Simulation summary

* hydroxylated m-HfO₂(1̄11) slab with 2.3 singly coordinated and 2.3 bridge-bonded OH groups per nm² of surface, N atom (bonded to 2 C and Hf, and to Hf of the surface) of intact adsorbed HfCp(NMe2)3, coverage 0.76 per nm²: PBEsol ΔSCF on r2SCAN+rVV10 geometries (remark: its lab check passed, but had no case like this) N 1s XPS peak position on a binding-energy scale zeroed at the adsorbate-free surface's vacuum level and calibrated with one measured line 403.66 eV
* bare Ru(0001), N atom (in N2; bonded to N) of reacted N2O (split into N2 (on Ru) and O (on Ru)), coverage 0.99 per nm²: r2SCAN ΔSCF on r2SCAN+rVV10 geometries (remark: other products may be lower) binding energy E_b of the nitrogen 1s level with respect to the Fermi energy after calibration to one experimental line 398.70 eV
* amorphous Si₃N₄ slab terminated by NH₂ (4.3 nm⁻²) and NH (4.3 nm⁻²), surface N atom (bonded to H and 2 Si, and to B of the adsorbate; donating an H bond to N; 1.0 Å below the adsorbate-free surface's top heavy atom) beside intact adsorbed BCl3, coverage 0.86 per nm²: PBEsol ΔSCF on r2SCAN+rVV10 geometries (remark: its lab check passed, but had no case like this; one small patch, and a learned potential made the glass; the surface is metastable, as it has a lower form) N 1s XPS peak position on a binding-energy scale zeroed at the adsorbate-free surface's vacuum level and calibrated with one measured line 402.75 eV, N 1s binding energy shift relative to the substrate peak 1.58 eV
* bare TiN(100) surface, N atom (bonded to 2 C and Hf) of intact adsorbed Hf(NMe2)4, coverage 0.86 per nm²: PBEsol ΔSCF on r2SCAN+rVV10 geometries (remark: its lab check passed, but had no case like this; the hole is probably overscreened in this small cell; a charge-transfer final state, so the main line may lie higher) binding energy E_b of the nitrogen 1s level with respect to the Fermi energy after calibration to one experimental line 398.97 eV, N 1s binding energy shift relative to the substrate peak 1.53 eV